First-principles data

a Ga vacancy near the interface of Al2SiO5 on GaN(0001) (6.1 Å into the GaN from interface 1, the Ga face, (0001), of GaN against Al2SiO5, at a site bonded to 4 N) was studied in hybrid DFT (HSE06) (remark: one site in one model; this method missed its lab check), where its ε$_{vert}$(-1→-2) − E$_{VBM}$(GaN) equals 2.40 eV, its Franck-Condon relaxation energy in charge state -2 after the vertical transition from -1 equals 0.65 eV, its ε$_{vert}$(-2→-1) − E$_{VBM}$(GaN) equals 1.17 eV, its Franck-Condon relaxation energy in charge state -1 after the vertical transition from -2 equals 0.58 eV and its ΔQ = (Σ m$_{i}$ ΔR_i²)^½ between charge states -1 and -2 equals 2.1 amu^½ Å. Within hybrid DFT (HSE06), a Ga vacancy near the interface of pseudomorphic Al0.5Ga0.5N on GaN(0001) (6.2 Å into the GaN from interface 1, the Ga face, (0001), of GaN against Al0.5Ga0.5N, at a site bonded to 4 N) (remark: one site in one model; a metastable level; the defect moves or rebonds away from this site; a broken-symmetry spin state; this method missed its lab check; includes rebonding) is found to have an ε$_{vert}$(+2→+1) − E$_{VBM}$(GaN) of 1.99 eV, a Franck-Condon relaxation energy in charge state +1 after the vertical transition from +2 of 1.04 eV and a ΔQ = (Σ m$_{i}$ ΔR_i²)^½ between charge states +2 and +1 of 12.0 amu^½ Å. a near-interface V_Ga at SiO$_{2}$/GaN(1$\bar{1}$00) (distance from interface 1 into GaN = 6.3 Å, 4 bonds to N) was studied in hybrid DFT (HSE06) (remark: one site in one model; this method missed its lab check), where its ε$_{vert}$(-1→-2) − E$_{VBM}$(GaN) equals 2.45 eV, its Franck-Condon relaxation energy in charge state -2 after the vertical transition from -1 equals 0.60 eV, its ε$_{vert}$(-2→-1) − E$_{VBM}$(GaN) equals 1.36 eV, its Franck-Condon relaxation energy in charge state -1 after the vertical transition from -2 equals 0.49 eV and its ΔQ = (Σ m$_{i}$ ΔR_i²)^½ between charge states -1 and -2 equals 1.8 amu^½ Å.